Within WC, orthorhombic WNb (space group Cmmm) is found to have a density of states within about 0.2 eV of the Fermi level of 0.602 states/eV per atom and a mean Fermi velocity of 7.749 10⁵ m/s.
Pb2O3 (space group P21/c) was studied in mBJ, where its calculated band gap equals 1.59 eV.
Within r2SCAN, orthorhombic FeS₂ (space group Pnnm) (in the FeSe₂ lattice) is found to have a mean distance to the nearest neighbour of 2.350 Å and a mean distance from the S site to its 4 nearest neighbours of 2.380 Å.
monoclinic TaSi₃C₄ (space group Pm) was studied in PBEsol, where its lattice constant a equals 6.476 Å, its lattice constant b equals 2.785 Å, its density equals 4.195 g/cm³, its mean distance to the nearest neighbour equals 1.814 Å, its β of the conventional cell equals 112.7 ° and its shortest distance from Ta to its first shell of neighbours equals 2.124 Å.
Nb3Ru2Al7 (space group Fmmm) (-1.5% biaxial strain in the (100) plane) was studied in r2SCAN, where its lattice constant a equals 5.528 Å, its lattice constant b equals 8.070 Å, its lattice constant c equals 16.29 Å, its density equals 6.122 g/cm³, its mean distance to the nearest neighbour equals 2.689 Å and its shortest distance from Al to its first shell of neighbours equals 2.694 Å.
TiNbO4 (space group Pmma) was studied in PBEsol, where its volume equals 18.0 Å³/atom.
Within SevenNet-l3i5 (machine-learned potential), Y4AsO4Cl (space group C2/m) (remark: without LO-TO splitting) is found to have a top optical phonon of 518 cm-1.
rhombohedral Li₈GeO₆ (space group R3̄) was studied in SevenNet-l3i5+D3(BJ) (machine-learned potential) (remark: without LO-TO splitting), where its top optical phonon equals 654 cm-1.
Mn5FeSn2 (space group Amm2) (+1.2% biaxial strain in the (010) plane) was studied in rev-vdW-DF2, where its density of states within about 0.2 eV of the Fermi level equals 0.906 states/eV per atom, its spin polarisation near the Fermi level equals 8.79 % and its largest spin moment on one atom equals 1.773 μB.
Within PET-OMat-S (machine-learned potential), rhombohedral NiWF₆ (space group R3̄) is found to have a lowest optical phonon at the zone centre (negative if imaginary) of 100.9 cm⁻¹.
When MnAs (P63/mmc) is measured, the band gap is 0 eV (metallic, no gap). MnAs (space group P63/mmc) (started as wurtzite) was studied in optB88-vdW (remark: not the ground state), where its calculated band gap equals 0.00 eV.
tetragonal V₄OsSb₂ (space group I4/mcm) was studied in PBE, where its largest spin moment on one atom equals 0.680 μB.